Q: What does r2SCAN+rVV10 give for the etch step (*Si)2(*SiCl)SiCl → (*Si)2SiCl2 + *Si (Cl moving from its neighbour; once the site has reacted with 1 Cl2) on bare Si(100) slab with p(2×2) buckled dimer rows (1.18 nm² cell)?
A: The Si-Cl distance at the transition state (a bond that the reaction forms) is 2.15 Å, the Si-Cl distance at the transition state (a bond that the reaction breaks) is 2.90 Å and the lower bound on the transition state's imaginary frequency is 24 cm-1.